Computed values

When an O atom (bonded to 3 In and 1 Zn; 3.00 Å from the defect) at an O vacancy (charge +2; the missing O was bonded to 2 In and 2 Zn; nearest metals Zn at 2.1 Å, Zn at 2.5 Å, In at 2.5 Å, Zn at 2.9 Å and In at 2.9 Å) in amorphous In-Zn-O with In:Zn = 1:3 is calculated with LAK on r2SCAN geometries (remark: such values missed their lab check; a learned potential made the glass; includes a lasting rearrangement of the glass), the quadrupole coupling C_Q of ¹⁷O is 2.46 MHz.

We ran transition-state theory on PBEsol on an isolated Ag adatom on Rh(111) under 1.5% biaxial tensile strain (remark: not checked against measurements; only a scale, as the barrier is under 3 kT) and found that its rate per path of hopping in the easiest direction (250 °C) is 1.5e+11 s⁻¹ and its rate per path of hopping in the easiest direction (400 °C) is 2.5e+11 s⁻¹.